Simulation summary

crystal & space group & method & result & experimental value \\
\hline
Ag3AuSb4Te4 & Pc, No. 7 & r2SCAN+rVV10 & density 7.52 g/cm³; energy above competing phases 46 meV/atom; cohesive energy 2.92 eV/atom & - \\
Ba12Hf6Zr5TiO36 & C2/m & DFT-r2SCAN & density 7.23 g/cm³; energy above competing phases 2 meV/atom; cohesive energy 6.91 eV/atom & - \\
CuTaO3 & R-3 & r2SCAN+U & density 8.27 g/cm³; energy above competing phases 102 meV/atom & - \\
CuBe4 & R-3m, No. 166 & DFT-r2SCAN & density 3.86 g/cm³; cohesive energy 3.87 eV/atom; states at Fermi level 0.138 per eV per atom & - \\
Sc8MgRu12Sn3 & I4/mmm & DFT-r2SCAN & density 8.39 g/cm³; energy above competing phases 24 meV/atom; cohesive energy 5.47 eV/atom; states at Fermi level 0.74 per eV per atom & - \\
Na3SrO & P4/nmm, No. 129 & DFT-r2SCAN & density 2.00 g/cm³; energy above competing phases 40 meV/atom; cohesive energy 2.72 eV/atom; states at Fermi level 0.29 per eV per atom & - \\
Nb3TeIBr3Cl3 & P3m1, No. 156 & r2SCAN+rVV10 & density 4.91 g/cm³; energy above competing phases -4 meV/atom; cohesive energy 4.20 eV/atom & - \\
Ba2PdO3 & Immm, No. 71 & DFT-r2SCAN & density 6.78 g/cm³; energy above competing phases -59 meV/atom; cohesive energy 4.98 eV/atom & - \\
ZnBe2O3 & I-4m2 & DFT-r2SCAN & density 4.39 g/cm³; energy above competing phases 91 meV/atom; cohesive energy 5.37 eV/atom & - \\
BiSb3Te6 & R-3m, No. 166 & r2SCAN+rVV10 & density 6.66 g/cm³; energy above competing phases -4 meV/atom; cohesive energy 2.76 eV/atom & - \\
Ba2Th3N4 & P-3m1 & DFT-r2SCAN & density 8.58 g/cm³; energy above competing phases 72 meV/atom; cohesive energy 5.92 eV/atom; states at Fermi level 0.53 per eV per atom & - \\
Na7As & P4/mmm, No. 123 & DFT-r2SCAN & density 1.65 g/cm³; energy above competing phases 106 meV/atom; cohesive energy 1.47 eV/atom; states at Fermi level 0.26 per eV per atom & - \\
ordered Na1.5Li1.5As & P-3m1, No. 164 & DFT-r2SCAN & density 2.48 g/cm³; energy above competing phases 8 meV/atom; cohesive energy 2.39 eV/atom & - \\
NdIrTe & F-43m, No. 216 & r2SCAN+rVV10 & density 10.52 g/cm³; energy above competing phases 285 meV/atom & - \\
Bi2Ta8O7 & I4/mmm, No. 139 & DFT-r2SCAN & density 11.93 g/cm³; cohesive energy 6.89 eV/atom; states at Fermi level 0.303 per eV per atom & - \\
bismuth pyrotitanate & Ima2, No. 46 & DFT-r2SCAN & density 7.25 g/cm³; energy above competing phases 18 meV/atom; cohesive energy 5.49 eV/atom & - \\
cobalt monogermanide & P-62m, No. 189 & DFT-r2SCAN & density 8.09 g/cm³; cohesive energy 4.38 eV/atom; states at Fermi level 0.271 per eV per atom & CoGe (Ni3Sn4 type, C2/m): density 8.24 g/cm³ (pycnometric) \\
RhPdAl2 & Fm-3m, No. 225 & DFT-r2SCAN & density 7.96 g/cm³; energy above competing phases 72 meV/atom; cohesive energy 5.16 eV/atom; states at Fermi level 0.52 per eV per atom & - \\
cesium auride & Fm-3m, No. 225 & DFT-r2SCAN & density 5.69 g/cm³; energy above competing phases 64 meV/atom; cohesive energy 2.35 eV/atom & CsAu (CsCl type, Pm-3m): density 7.065 g/cm³ \\
caesium oxide & P4_2/mnm, No. 136 & DFT-r2SCAN & density 4.42 g/cm³; energy above competing phases 83 meV/atom; cohesive energy 2.43 eV/atom & Cs2O (R-3m): cohesive energy 2.58 eV per atom (heats of formation); Cs2O (anti-CdCl2 type, R-3m): density 4.6 g/cm³ (powder, directly observed, not X-ray density) \\
KGeNbO5 & P-1, No. 2 & r2SCAN+rVV10 & density 4.49 g/cm³; cohesive energy 5.70 eV/atom & - \\
Ca4RuSi & P4/nmm & DFT-r2SCAN & density 2.52 g/cm³; cohesive energy 3.56 eV/atom & - \\
ordered W0.5Mo0.5S2 & Pmma, No. 51 & r2SCAN+rVV10 & density 6.24 g/cm³; energy above competing phases -2 meV/atom; cohesive energy 5.41 eV/atom & - \\
BaHfTe3 & Pnma, No. 62 & r2SCAN+rVV10 & density 6.98 g/cm³; energy above competing phases -2 meV/atom; cohesive energy 4.72 eV/atom & - \\